Calculated properties

- LiSrP [P63/mmc]: r²SCAN calculated least direct gap 1.86 eV
- La2Bi3Te3I9 [Cm]: HSE06 with spin-orbit coupling spin splitting at the conduction edge in HSE06 152 meV, linear coefficient of the conduction edge's spin splitting in HSE06 1.95 eV Å, share of Rashba's pattern in the conduction edge's spins in HSE06 99 %, share of the conduction edge's spins on one axis in HSE06 51 %, overall share of the conduction edge's spins on one axis in HSE06 51 %, valley splitting of the valence edge in HSE06 0.000 meV
- La2MgPtO6 [P21/c]: HSE06 calculated band gap 3.90 eV
- La3TiBi5 [P63/mcm]: r2SCAN+rVV10 density 9.43 g/cm³, energy above competing phases -19 meV/atom, cohesive energy 4.34 eV/atom, states at Fermi level 0.33 per eV per atom
- CaTaN2 [R-3m]: isotropic Eliashberg theory in PBEsol superconducting temperature by isotropic Eliashberg theory 11.2 K
- (1 1 1)-oriented Nb12AlGe2Te surface [Fm-3], terminated at a different atomic plane: PBEsol surface energy 1.89 J/m²
- alpha-PbO2-type SnO2 [Pbcn], gap: HSE06, wavelength: 589, thickness: 500: r2SCAN with independent particles and HSE06's gap, at 589 nm refractive index at 589 nm, if that lies below the direct gap 2.00, birefringence at 589 nm, if that lies below the direct gap 0.032
- Hf3TcNi2Sb3 [P3m1]: r²SCAN volume 19.6 Å³ per atom